When a neutral P vacancy (site 1 of 2) in InGaPAs [P2] (24-atom cell, from the pure elements) is calculated with PET-OMat-S (machine-learned potential), the formation energy is 2.09 eV.
When a neutral Mg-on-Au antisite defect in AuMg2 [Pnma] (24-atom cell, Au-rich) is calculated with r2SCAN, the formation energy is 2.71 eV.
We ran MACE-MPA-0 (machine-learned potential) on a neutral Ca vacancy in Br3CaSbSr2 [P4/mmm] (28-atom cell, from the pure elements) and found that its formation energy is 2.20 eV.
We ran LDA on a neutral Al-on-In antisite defect (site 2 of 6) in AlIn3NP3 [Cm] (48-atom cell, from the pure elements) (remark: doubtful: it includes the strain energy of another functional's geometry) and found that its formation energy is -0.94 eV.
We ran HSE06 on a neutral Na vacancy (site 1 of 5) in Na4NiTeO6 [P-1] (48-atom cell, from the pure elements) (remark: doubtful: it includes the strain energy of another functional's geometry) and found that its formation energy is 3.82 eV.
We ran PET-OMat-S (machine-learned potential) on a neutral La-on-Pt antisite defect (site 1 of 3) in ordered LaPt2Ge0.5Si1.5 [P-4m2] (30-atom cell, from the pure elements) and found that its formation energy is 2.31 eV.
We ran PBEsol on the neutral P self-interstitial in La2P2Pd5 [P4/mmm] (36-atom cell, from the pure elements) and found that its formation energy is 0.63 eV.
When a neutral Au-on-In antisite defect in AgAuIn4 [P4/mmm] (24-atom cell, from the pure elements) is calculated with HSE06 (remark: doubtful: it includes the strain energy of another functional's geometry), the formation energy is 0.34 eV.
We ran HSE06 on the neutral Si self-interstitial in CSi9Sn2 [P3m1] (36-atom cell, from the pure elements) (remark: doubtful: it includes the strain energy of another functional's geometry) and found that its formation energy is 2.33 eV.
When the neutral N interstitial in CuPt3 [C2/m] (36-atom cell, Pt-rich) is calculated with r2SCAN, the formation energy is 2.49 eV.
When a neutral Cu interstitial in MnS2O6F2 [P-3] (33-atom cell, from the pure elements) is calculated with rVV10, the formation energy is 1.52 eV.
When a neutral Ga vacancy (site 5 of 8) in a sheet of ordered GaTe0.5Se0.25S0.25 (32-atom cell, from the pure elements) is calculated with HSE06 (remark: doubtful: it includes the strain energy of another functional's geometry), the formation energy is 2.69 eV.